Tricarbonyl(cycloheptatriene)molybdenum adsorbed on a full inhibitor layer of butylphosphonic acid (bound by BuPO3H2 → PC4H10O3* + ½ H2; 5.6 per nm²), less one molecule per cell, on TiN (100), bare (lateral cell area 1.78 nm², under 10 Pa of gas) was studied in transition-state theory on optB88-vdW//r2SCAN+rVV10 (remark: not checked against measurements; its electronic state is in doubt; with estimated vibrations), where its log10 of the equilibrium fractional coverage by the intact molecule, ignoring reactions (250 °C) equals -7.8.
TiI4 adsorbed on amorphous SiO2 with 4.1 OH per nm² (1.45 nm² cell, gas at 10 Pa) was studied in transition-state theory on optB88-vdW//r2SCAN+rVV10 (remark: not checked against measurements; one patch of a glass that a learned potential made; the slab has a lower form), where its log10 of the equilibrium fractional coverage by the intact molecule, ignoring reactions (250 °C) equals -7.1.
H2O adsorbed on a full inhibitor layer of 3-hexyne (bound by hexyne + H* → C6H11*; 2.5 per nm²) on a-HfO2 (6.7 OH/nm²) (lateral cell area 1.19 nm², under 10 Pa of gas) was studied in transition-state theory on ωB97M-V//r2SCAN+rVV10 (remark: r2SCAN+rVV10 missed its lab check on layers' densities and losses; one patch of a glass that a learned potential made), where its log10 of the equilibrium fractional coverage by the intact molecule, ignoring reactions (250 °C) equals -3.0.
Pentakis(dimethylamido)tantalum adsorbed on a-Al2O3 (7.2 OH/nm²) (lateral cell area 1.11 nm², under 10 Pa of gas) was studied in transition-state theory on optB88-vdW//r2SCAN+rVV10 (remark: not checked against measurements; crowded by its periodic images; includes a rearrangement of the surface; one patch of a glass that a learned potential made; the slab has a lower form), where its log10 of the equilibrium fractional coverage by the intact molecule, ignoring reactions (250 °C) equals -2.2.
Within transition-state theory on optB88-vdW//r2SCAN+rVV10, tricarbonyl(trimethylenemethane)ruthenium adsorbed on a full inhibitor layer of methanethiol (bound by MeSH → CH3S* + ½ H2; 6.3 per nm²), less one molecule per cell, on clean Ru(0001) surface (lateral cell area 1.57 nm², under 10 Pa of gas) (remark: not checked against measurements; with estimated vibrations) is found to have a log10 of the equilibrium fractional coverage by the intact molecule, ignoring reactions (250 °C) of -7.9.
HfCl4 adsorbed on a full inhibitor layer of 1,2,4-triazole (bound by triazole + NH2* → C2H2N3* + NH3; 3.4 per nm²), less one molecule per cell, on non-crystalline Si3N4 with 4.3 surface NH2 and 4.3 surface NH per square nanometer (lateral cell area 1.16 nm², under 10 Pa of gas) was studied in transition-state theory on r2SCAN+rVV10 (remark: not checked against measurements; one patch of a glass that a learned potential made; the slab has a lower form; with estimated vibrations), where its log10 of the equilibrium fractional coverage by the intact molecule, ignoring reactions (250 °C) equals 0.0.
Within transition-state theory on optB88-vdW//r2SCAN+rVV10, RuO4 adsorbed on a full inhibitor layer of ethanol (bound by EtOH → C2H5O* + ½ H2; 4.7 per nm²), less one molecule per cell, on clean Cu(111) surface (lateral cell area 1.48 nm², under 10 Pa of gas) (remark: not checked against measurements; the inhibitors move aside, over an unknown barrier; with estimated vibrations) is found to have a log10 of the equilibrium fractional coverage by the intact molecule, ignoring reactions (250 °C) of 0.0.
Pentakis(dimethylamido)tantalum adsorbed on a full inhibitor layer of acetylacetone (enol) (bound by Hacac → C5H7O2* + ½ H2; 2.7 per nm²), less one molecule per cell, on bare W(110) (1.48 nm² cell, gas at 10 Pa) was studied in transition-state theory on r2SCAN+rVV10 (remark: not checked against measurements; with estimated vibrations), where its log10 of the equilibrium fractional coverage by the intact molecule, ignoring reactions (250 °C) equals -6.0.
Within transition-state theory on ωB97M-V//r2SCAN+rVV10, H2O adsorbed on a full inhibitor layer of (dimethylamino)trimethylsilane (bound by SiMe3(NMe2) + H* → SiC3H9* + C2H7N; 2.7 per nm²) on OH-terminated a-MoO3 (4.1 OH/nm²) as a model for molybdenum native oxide (lateral cell area 1.46 nm², under 10 Pa of gas) (remark: r2SCAN+rVV10 missed its lab check on layers' densities and losses; one patch of a glass that a learned potential made) is found to have a log10 of the equilibrium fractional coverage by the intact molecule, ignoring reactions (250 °C) of -8.2.
Within transition-state theory on rev-vdW-DF2//r2SCAN+rVV10, Si2H6 adsorbed on bare Si(100) in the p(2×2) buckled-dimer reconstruction (lateral cell area 1.18 nm², under 10 Pa of gas) (remark: this method missed its lab check on desorption) is found to have a log10 of the equilibrium fractional coverage by the intact molecule, ignoring reactions (250 °C) of -6.4.
MoO2Cl2 adsorbed on a full inhibitor layer of butylphosphonic acid (bound by BuPO3H2 + OH* → PC4H10O3* + H2O; 4.7 per nm²), less one molecule per cell, on amorphous Ta2O5 with 4.7 OH per nm² (1.27 nm² cell, gas at 10 Pa) was studied in transition-state theory on r2SCAN+rVV10 (remark: not checked against measurements; one patch of a glass that a learned potential made; the reference layer relaxed to a lower form; the slab has a lower form; with estimated vibrations), where its log10 of the equilibrium fractional coverage by the intact molecule, ignoring reactions (400 °C) equals -4.7.